bixbyite indium(III) oxide, Os replacing In, charge +1, spin 1, on the In site with 6 O at a mean 2.18 Å, about Ci symmetry, nucleus: In with 6 O at 2.12 to 2.29 Å, 3.36 Å from the atom with the most spin, mean of 2 alike
functional: hybrid DFT (HSE06)
remark: the isotropic part lacks core polarization
principal ¹¹⁵In hyperfine value (smallest in size): 105 MHz
principal ¹¹⁵In hyperfine value (middle in size): 105 MHz
principal ¹¹⁵In hyperfine value (largest in size): 115 MHz